Computed values

r²SCAN+rVV10+SOC predicts that Zr4AgAu3Zn8 (space group Imm2) (remark: doubtful: it includes the strain energy of another functional's geometry) has an energy of mixing ΔE_mix (reference states: ZrAuZn2 and ZrAgZn2, both in space group Cmcm) of 1.535 meV per atom.